Simulation summary

formula  system  functional  remark  result
elementary step HN(CH<sub>3</sub>)<sub>2</sub>* → N(CH<sub>3</sub>)<sub>2</sub>* + H* on the Si-terminated (011) surface of PtSi (axes b < a < c)  -  optB88-vdW//rev-vdW-DF2  the same calculation in rev-vdW-DF2 missed its lab check  forward barrier E<sub>a</sub>,fwd, referenced to the adsorbed reactant 0.92 eV; energy of the activated complex relative to the reactant in the gas phase -0.77 eV
the reaction CH3C(CH2)CHC(CH2)(CH3)O* → CH3C(CH)CH2* + CH3C(CH2)O* on Ru(10-15)  -  rev-vdW-DF2  this method missed its lab check  forward barrier E<sub>a</sub>,fwd, referenced to the adsorbed reactant 0.71 eV
decomposition of surface-bound SiH<sub>3</sub>SiH<sub>2</sub>SiH<sub>2</sub> to surface-bound SiH<sub>3</sub>SiH<sub>2</sub> and SiH<sub>2</sub> on silicon-terminated NbSi<sub>2</sub>(10-12)  -  r2SCAN+rVV10//rev-vdW-DF2  the same calculation in rev-vdW-DF2 missed its lab check  forward barrier E<sub>a</sub>,fwd, referenced to the adsorbed reactant 0.43 eV
reaction Ni(tmeda)Cl2* → NiCl2* + tmeda* on Ni/Si-terminated NiSi(111)  tmeda: tetramethylethylenediamine  rev-vdW-DF2  this method missed its lab check; the path may rise further; it probably has a faster way to split; only an estimate, as no saddle converged  forward barrier E<sub>a</sub>,fwd, referenced to the adsorbed reactant 0.33 eV; energy of the activated complex relative to the reactant in the gas phase -1.88 eV
*CH<sub>3</sub>C(C)OH → *CH<sub>3</sub>C(C)O + *H over Ir(111)  -  rev-vdW-DF2  this method missed its lab check  forward barrier E<sub>a</sub>,fwd, referenced to the adsorbed reactant 0.43 eV
decomposition of surface-bound Co(CO)<sub>2</sub> to surface-bound Co(CO) and CO on silicon-terminated CoSi<sub>2</sub>(111)  -  RPBE//rev-vdW-DF2  -  forward barrier E<sub>a</sub>,fwd, referenced to the adsorbed reactant 0.03 eV
*SiH<sub>3</sub>N(C(CH<sub>3</sub>)(NCH<sub>3</sub>))(CH<sub>3</sub>) → *Me-amd + *SiH<sub>3</sub> on NiSi<sub>2</sub>(111) (Si-term.)  Me-amd: N,N'-dimethylacetamidinate  optB88-vdW//rev-vdW-DF2  the same calculation in rev-vdW-DF2 missed its lab check; it probably has a faster way to split  forward barrier E<sub>a</sub>,fwd, referenced to the adsorbed reactant 0.39 eV; energy of the activated complex relative to the reactant in the gas phase -0.78 eV
Al(N(CH<sub>3</sub>)<sub>2</sub>)2(acac)* → Al(N(CH<sub>3</sub>)<sub>2</sub>)(acac)* + N(CH<sub>3</sub>)<sub>2</sub>* on the Al/Rh-terminated RhAl(110) surface  acac: acetylacetonate  rev-vdW-DF2  this method missed its lab check  forward barrier E<sub>a</sub>,fwd, referenced to the adsorbed reactant 0.35 eV; energy of the activated complex relative to the reactant in the gas phase -1.94 eV
the reaction Rh(C2H5)F5* → RhF5* + C2H5* on Rh(111)  -  rev-vdW-DF2  this method missed its lab check; a much lower path may exist  forward barrier E<sub>a</sub>,fwd, referenced to the adsorbed reactant 1.35 eV
reaction Mo(cyclo[C(CHCH3)CHCHCHCHCH])(PhEt)* → Mo(PhEt)* + cyclo[C(CHCH3)CHCHCHCHCH]* on Mo(321)  PhEt: ethylbenzene  optB88-vdW//rev-vdW-DF2  the same calculation in rev-vdW-DF2 missed its lab check; close to its periodic image, so may depend on the cell's size; only an estimate, as no saddle converged  forward barrier E<sub>a</sub>,fwd, referenced to the adsorbed reactant 1.79 eV
*BH<sub>2</sub> → *BH + *H over Cu(111)  -  r2SCAN+rVV10//rev-vdW-DF2  the same calculation in rev-vdW-DF2 missed its lab check  forward barrier E<sub>a</sub>,fwd, referenced to the adsorbed reactant 0.50 eV
splitting of surface-bound CH<sub>3</sub>CH into surface-bound CH<sub>3</sub> and CH on the Si-terminated (210) face of TiSi (b shortest, a longest)  -  RPBE//rev-vdW-DF2  -  forward barrier E<sub>a</sub>,fwd, referenced to the adsorbed reactant 1.65 eV
BO* + * → B* + O* on Al/Ir-terminated IrAl(110), with * a surface site  -  optB88-vdW//rev-vdW-DF2  the same calculation in rev-vdW-DF2 missed its lab check  forward barrier E<sub>a</sub>,fwd, referenced to the adsorbed reactant 1.84 eV
CH<sub>3</sub>NH<sub>2</sub>* dissociation into CH<sub>3</sub>* and NH<sub>2</sub>* on W(110)  -  RPBE//rev-vdW-DF2  only an estimate, as no saddle converged  forward barrier E<sub>a</sub>,fwd, referenced to the adsorbed reactant 1.37 eV; energy of the activated complex relative to the reactant in the gas phase 0.60 eV
rearrangement of adsorbed Ta(CH<sub>3</sub>O)(NH) to adsorbed Ta(CH<sub>3</sub>OH)N on the N-terminated (10-11) surface of ε-TaN  -  RPBE//rev-vdW-DF2  -  forward barrier E<sub>a</sub>,fwd, referenced to the adsorbed reactant 2.25 eV
elementary step SiBrCl<sub>2</sub>* → SiBrCl* + Cl* over the silicon-terminated (021) facet of C49-phase TiSi<sub>2</sub> (axis convention a < c < b)  -  r2SCAN+rVV10//rev-vdW-DF2  the same calculation in rev-vdW-DF2 missed its lab check; the saddle has no imaginary mode on a rigid slab; the barrier may be too low, as DFT didn't follow the whole path  forward barrier E<sub>a</sub>,fwd, referenced to the adsorbed reactant 0.58 eV
reaction Mo(CH3C(CH2)(CH3)N)((CH3)3CN)(N(CH3)2)2* → Mo((CH3)3CN)(N(CH3)2)2* + CH3C(CH2)(CH3)N* on Si-terminated Mo3Si(110)  -  rev-vdW-DF2  this method missed its lab check  forward barrier E<sub>a</sub>,fwd, referenced to the adsorbed reactant 1.32 eV
the reaction HCHO* → HCO* + H* on Al/Sc-terminated Al3Sc(111)  -  RPBE//rev-vdW-DF2  -  forward barrier E<sub>a</sub>,fwd, referenced to the adsorbed reactant 0.98 eV; energy of the activated complex relative to the reactant in the gas phase -0.45 eV
Mo(NH<sub>2</sub>)I<sub>2</sub>* → MoI<sub>2</sub>* + NH<sub>2</sub>* on the Mo/N-terminated β-Mo<sub>2</sub>N(001) surface  -  r2SCAN+rVV10//rev-vdW-DF2  the same calculation in rev-vdW-DF2 missed its lab check; the program warned about an electronic state; the barrier may be far too high, as the path may not begin at the reactant's lowest pose  forward barrier E<sub>a</sub>,fwd, referenced to the adsorbed reactant 0.86 eV
dissociation of adsorbed CNH to adsorbed CN and H on Sc/Si-terminated ScSi(010) (unit cell with c < a < b)  -  rev-vdW-DF2  this method missed its lab check  forward barrier E<sub>a</sub>,fwd, referenced to the adsorbed reactant 1.13 eV
CH<sub>3</sub>NH<sub>2</sub>(a) → CH<sub>3</sub>NH(a) + H(a) on the Al-terminated (110) face of Al<sub>3</sub>Ti  -  rev-vdW-DF2  this method missed its lab check  forward barrier E<sub>a</sub>,fwd, referenced to the adsorbed reactant 1.17 eV; energy of the activated complex relative to the reactant in the gas phase 0.13 eV
Al(C<sub>2</sub>H<sub>5</sub>)<sub>2</sub>Cl(a) → Al(C<sub>2</sub>H<sub>5</sub>)<sub>2</sub>(a) + Cl(a) on the Al-terminated (110) face of Al<sub>3</sub>Ta  -  optB88-vdW//rev-vdW-DF2  the same calculation in rev-vdW-DF2 missed its lab check  forward barrier E<sub>a</sub>,fwd, referenced to the adsorbed reactant 0.51 eV; energy of the activated complex relative to the reactant in the gas phase -1.18 eV
dissociation of adsorbed Al(CH<sub>3</sub>)ClI into Al(CH<sub>3</sub>)I* and Cl* on Al-terminated θ-CuAl<sub>2</sub>(001)  -  RPBE//rev-vdW-DF2  -  forward barrier E<sub>a</sub>,fwd, referenced to the adsorbed reactant 0.34 eV; energy of the activated complex relative to the reactant in the gas phase -0.71 eV
the reaction SiHOC(CH3)(CHC(CH3)(O))* → acac* + SiH* on Si-terminated IrSi(011) (axes b < a < c)  acac: acetylacetonate  r2SCAN+rVV10//rev-vdW-DF2  the same calculation in rev-vdW-DF2 missed its lab check; a much lower path may exist  forward barrier E<sub>a</sub>,fwd, referenced to the adsorbed reactant 1.49 eV